First-principles data

When Al vacancy in AlSnSbO6 (P-31c) is calculated with r2SCAN with HSE06 band edges (remark: further charges may be stable), the emission width at 300 K (electron capture at charge 0) is 0.50 eV.
We ran r2SCAN with HSE06 band edges on a N vacancy in orthorhombic La(CN$_{2}$)F (Cmcm, no. 63) and found that its transition level above valence band (+1/0) is 3.31 eV, its transition level below conduction band (+1/0) is 0.64 eV, its transition level above valence band (0/-1) is 3.51 eV, its transition level below conduction band (0/-1) is 0.45 eV, its transition level above valence band (-1/-2) is 3.56 eV and its transition level below conduction band (-1/-2) is 0.40 eV.